Simulation summary

formula; symmetry; system; functional; remark; result
Al1 In1 Pt1; P4/nmm; +2.25% [100] uniaxial strain; r2SCAN; doubtful; strain-induced change in total energy 3.426 meV per atom
Mg2 Mo1 O5; C2; -; CHGNet 0.3.0 (machine-learned potential); -; lowest optical phonon frequency at Γ (imaginary shown as negative) 73.19 1/cm
Zn2PbSe4; I-42m; -; SevenNet-0 (machine-learned potential); without LO-TO splitting; maximum zone-center phonon frequency (no LO-TO splitting) 197 1/cm
C₁₂H₁₂Br₄CuN₂; P1̄; lattice parameters set to C₁₂H₁₂Cl₄CuN₂ values; HSE06+D3(BJ); doubtful: a missing or small moment may come from starting with too little spin, or none; mean density of states in a window of roughly ±0.4 eV centred on E_F 0.077 states/eV per atom
Ge1 O4 Si1; P2₁/c; -; r2SCAN; -; "ρ 5.335 g/cc; average nearest-neighbor distance 1.783 angstrom; a 5.105 angstrom; lattice parameter b 4.308 angstrom; lattice parameter c 5.105 angstrom; β (conventional cell) 114.0 deg"
Cu2HgSiS2TeSe; P1; -1.5% biaxial strain in the (001) plane; r2SCANh; -; calculated direct gap E_g,dir 1.190 eV
CH₈N₄O₄Te; P1̄; (100)-plane biaxial strain: +2%; r2SCAN+D3(BJ); -; CBM effective mass 1.03 m_e
SrPd2In; Pmmn; -; WC; -; mean density of states in a window of roughly ±0.2 eV centred on E_F 0.365 states/eV per atom
Ba1 Cd1 Se1 Te1; R3m; -; PBEsol; -; CBM effective mass 0.13 m_e
Hf1 O4 V1; P4̄2₁m; -; PBEsol+DMFT; -; "largest local d moment surviving at long times in the paramagnet 0.947 Bohr magnetons; maximum instantaneous local moment of a d shell 1.534 Bohr magnetons"
hexagonal ditungsten trinitride; -; ε = +3.6% along [0001], all other strain components zero; rVV10; -; "mean density of states in a window of roughly ±0.2 eV centred on E_F 0.409 states/eV per atom; strain-induced change in total energy 3.940 meV per atom; uniaxial normal stress (compression negative) 2.616 GPa"
Cd1 Ga2 Mg1 Ni4; Cmmm; -; r2SCAN; -; V/N 12.9 Å^3/atom